Simulation summary

compound  symmetry  system  functional  γ_surf [J/m2]
(100) C5 Hf4 Ti1 surface  C2/m, monoclinic  9.3 Å film  PET-MAD-S 1.6 (machine-learned potential)  4.23